At the r2SCAN level, ruthenium monophosphide (Immm, #71) shows a theoretical bandgap energy of 0.0 eV.
At the HSE06 level, Rb6Bi2SC4O16 (Fd-3, #203) shows a theoretical bandgap energy of 0.0 eV.
According to RS-DDH, C2H4O2SSe (Pc, #7) (4.5 GPa) has a theoretical bandgap energy of 5.0 eV.
According to GW (G0W0@PBE), NaBaTiBiO6 (F-43m, #216) (-0.5% (001) biaxial strain) has a theoretical bandgap energy of 2.5 eV.